DFT results

## barium palladium zinc germanide (Ba2PdZn3Ge4) [P-4m2, #115]
DFT (r2SCAN) results
mean imaginary part of the interband dielectric function from 800 to 2500 nm: 35